Calculated properties

formula  symmetry  functional  result
Sr2YPaAs4  P2/m  r²SCAN+SOC  magnitude of the valence-band spin splitting 0.00 meV; valence-band spin-splitting coefficient α 0.00 eV Å; spin splitting ΔCB 0.00 meV; conduction band spin splitting parameter αc 0.00 eV Å
MgZnTe2  R3m  r²SCAN+SOC  magnitude of the valence-band spin splitting 0.00 meV; spin splitting ΔCB 0.00 meV; conduction band spin splitting parameter αc 0.16 eV Å
Ba3In2(PO4)4  P21/c  r²SCAN+SOC  magnitude of the valence-band spin splitting 0.00 meV; valence-band spin-splitting coefficient α 0.00 eV Å; spin splitting ΔCB 0.00 meV; conduction band spin splitting parameter αc 0.00 eV Å
C6H11N3  C2/c  r²SCAN+SOC  magnitude of the valence-band spin splitting 0.00 meV; valence-band spin-splitting coefficient α 0.00 eV Å; spin splitting ΔCB 0.00 meV; conduction band spin splitting parameter αc 0.00 eV Å
Rb2YbCdAs2  P-4m2  r²SCAN+SOC  magnitude of the valence-band spin splitting 34 meV; spin splitting ΔCB 0.00 meV
CsUTaO6  Imma  r²SCAN+SOC  magnitude of the valence-band spin splitting 0.00 meV; valence-band spin-splitting coefficient α 0.00 eV Å; spin splitting ΔCB 0.00 meV; conduction band spin splitting parameter αc 0.00 eV Å
C3BiH9  P-1  r²SCAN+SOC  magnitude of the valence-band spin splitting 0.00 meV; valence-band spin-splitting coefficient α 0.00 eV Å; spin splitting ΔCB 0.00 meV; conduction band spin splitting parameter αc 0.00 eV Å
Bi2SnS4  C2/m  r²SCAN+SOC  magnitude of the valence-band spin splitting 0.00 meV; valence-band spin-splitting coefficient α 0.00 eV Å; spin splitting ΔCB 0.00 meV; conduction band spin splitting parameter αc 0.00 eV Å